DFT results

1. orthorhombic SrAu$_2$SnS$_4$ (C222$_1$), (010) slab: r2SCAN γ$_{surf}$ 0.34 J/m²
2. MnCu12Ga3 (P4/mmm), (100) surface: r2SCAN γ$_{surf}$ 1.57 J/m²
3. monoclinic Cd$_2$Ta$_2$O$_7$ (cadmium pyrotantalate) (C2/m), (021) slab: r2SCAN γ$_{surf}$ 0.75 J/m²
4. BiGa3(NO2)4(NO3)16 (I-4), (110) surface: r2SCAN+rVV10 γ$_{surf}$ 0.19 J/m²
5. cubic HfPd (Pm$\bar{3}$m), (211) slab: r2SCAN γ$_{surf}$ 1.68 J/m²
6. trigonal La$_8$Ti$_8$Sb$_7$PO$_{48}$ (P312), (10$\bar{1}$0) slab: r2SCAN (remark: may be polar) γ$_{surf}$ 1.49 J/m²
7. monoclinic Ba$_2$Rh$_2$In (C2/c), (20$\bar{1}$) slab: r2SCAN+rVV10 γ$_{surf}$ 0.83 J/m²
8. YAg3Te3 (R-3), (2-1-13) surface: r2SCAN γ$_{surf}$ 0.27 J/m²
9. NaBi3O4Br2 (Cmcm), (010) surface: r2SCAN (remark: may be polar) γ$_{surf}$ 0.94 J/m²
10. monoclinic Ni$_5$Ge$_3$ (C2/c), (31$\bar{1}$) slab, ISPIN = 1: r2SCAN γ$_{surf}$ 1.61 J/m²
11. monoclinic ZrNb$_5$C$_5$ (C2/m), (010) slab: PBEsol γ$_{surf}$ 1.93 J/m²
12. tetragonal La$_4$Zn$_3$Bi$_8$ (I$\bar{4}$2m), (112) slab: r2SCAN+rVV10 γ$_{surf}$ 0.78 J/m²
13. Ti3W2O12 (Pbcn), (100) surface: r2SCAN γ$_{surf}$ 0.67 J/m²
14. hcp Mg (P63/mmc), (10-10) surface: r2SCAN+rVV10 γ$_{surf}$ 0.79 J/m²; vs measured: Mg (P63/mmc): mean surface energy = 0.79 J/m²
15. Fe2IrGa (F-43m), (331) surface: r2SCAN γ$_{surf}$ 1.97 J/m²
16. AgGaTe2 (I-42d), (211) surface: r2SCAN+rVV10 γ$_{surf}$ 0.50 J/m²
17. tetragonal ScGa$_{15}$Te$_8$Se$_{32}$ (I$\bar{4}$), (110) slab: r2SCAN γ$_{surf}$ 0.23 J/m²
18. triclinic CuHg$_3$Cd$_8$Te$_{12}$ (P1), (001) slab: r2SCAN+rVV10 γ$_{surf}$ 0.42 J/m²
19. orthorhombic Mn$_3$Sn$_2$ (Pnma), (011) slab: r2SCAN γ$_{surf}$ 0.95 J/m²
20. hexagonal NbReSi (P$\bar{6}$2m), (11$\bar{2}$1) slab: r2SCAN γ$_{surf}$ 2.15 J/m²
21. tetragonal MgBeSn$_2$As$_4$ (I$\bar{4}$2m), (112) slab: r2SCAN+rVV10 (remark: may be polar) γ$_{surf}$ 0.98 J/m²
22. trigonal SrCa$_5$O$_6$ (P$\bar{3}$m1), (10$\bar{1}$3) slab: r2SCAN γ$_{surf}$ 0.89 J/m²
23. hexagonal BiZr$_4$Te$_3$ (P$\bar{6}$m2), (20$\bar{2}$3) slab: r2SCAN γ$_{surf}$ 0.76 J/m²
24. orthorhombic PmIrSi$_2$ (Cmcm), (001) slab: r2SCAN γ$_{surf}$ 1.39 J/m²